DFT results

compound; space group; functional; result
MnV6Ge; Pm-3; r2SCAN meta-GGA; "n(Ge 4p) per atom summed over filled states 3.2; Ge 4p-band center vs. EF (occupied states) -3.94 eV"
LaScTiIr2; I-4m2; r2SCAN meta-GGA; "total DOS at the Fermi energy calculated with SOC 0.67 per eV per atom; cohesion energy calculated with SO coupling 5.90 eV/atom"
CoRbBr2F; P21/m; r2SCAN+U+rVV10; me* 22.00 m_0
Mg2Rh3Sn; Cmmm; r2SCAN meta-GGA; "unscreened Drude plasma frequency ħω_p 4.63 eV; minimum principal-axis bare plasma energy ħω_p,min 4.55 eV; lowest plasmon energy 17.36 eV; plasmonic FOM (−Re ε/Im ε) at 633 nm 0.11; solar energy absorption of an opaque layer 43 %; visible light transmittance of a 10 nm film 26 %"